{"compound": "elemental gallium", "space_group": "R-3m, #166", "method": "PBEsol", "density of states N(E) averaged over approximately EF ± 0.4 eV [states/eV per atom]": 0.279}
{"compound": "monoclinic Pt3Si", "system": "-3% biaxial strain in the (100) plane, other dimensions held", "method": "TM", "density of states N(E) averaged over approximately EF ± 0.2 eV [states/eV per atom]": 0.209}
{"compound": "In6WO12", "space_group": "R-3, #148", "system": "+1.2% uniaxial strain along [0001]", "method": "HSE06@PBE", "calculated smallest direct gap [eV]": 3.611}
{"compound": "barium metasilicate", "space_group": "P2_12_12_1, #19", "system": "+2.4% biaxial strain in the (001) plane", "method": "PBEsol", "strong optical absorption onset E_onset at 10 μm⁻¹ [eV]": 5.858, "R at 589 nm [%]": 8.315, "n(589 nm)": 1.810, "optical extinction coefficient at a wavelength of 589 nm": 0.000, "n(193 nm)": 2.361, "optical extinction coefficient at a wavelength of 193 nm": 0.413, "experiment": "unstrained BaSiO3 (P212121): refractive index 1.67"}
{"compound": "Co2SbO6", "space_group": "P-31m, #162", "method": "PET-OMat-S (machine-learned potential)", "elastic constant C44 [GPa]": 139.3, "νH": 0.273, "polycrystalline longitudinal sound velocity [km s⁻¹]": 7.386, "polycrystalline transverse sound velocity [km s⁻¹]": 4.127, "ΘD (elastic) [K]": 640.7}
{"compound": "Tl2MnF6", "space_group": "P-3m1, #164", "method": "PBEsol", "ρ [g cm⁻³]": 6.869, "mean NN distance [Å]": 2.061, "unit-cell edge length a [Å]": 5.777, "lattice parameter c [Å]": 4.832, "mean distance between the manganese site and the 6 closest atoms [Å]": 1.815}
{"compound": "barium chromate(VI)", "space_group": "I4_1/a, #88", "system": "-1.5% uniaxial strain along [100]", "method": "r2SCAN", "remark": "doubtful", "hole effective mass (harmonic mean over directions) [m_e]": 2.444}
{"compound": "KTaO2", "space_group": "R3m, #160", "method": "PBEsol", "bulk modulus B [GPa]": 157}